Calculated properties

## Mn2Pt5Co in P3m1
PBEsol+DMFT results
largest screened d-shell local moment in the paramagnetic phase: 3.761 Bohr magnetons
max. d-shell μ_inst: 3.893 Bohr magnetons

## H4MnSb3NS6 in R3, in the H4MnAs3NS6 lattice
PBEsol+DMFT results
largest screened d-shell local moment in the paramagnetic phase: 4.798 Bohr magnetons
max. d-shell μ_inst: 4.820 Bohr magnetons

## Pt4CoRhCu8 in P2/m
PBEsol+DMFT results
largest screened d-shell local moment in the paramagnetic phase: 1.439 Bohr magnetons
max. d-shell μ_inst: 1.831 Bohr magnetons
quasiparticle mass enhancement factor m*/m_b: 2.546

## Lu6MnAs2 in P-62m, in the Sc6MnAs2 lattice
PBEsol+DMFT results
largest screened d-shell local moment in the paramagnetic phase: 0.268 Bohr magnetons
max. d-shell μ_inst: 2.040 Bohr magnetons
quasiparticle mass enhancement factor m*/m_b: 1.077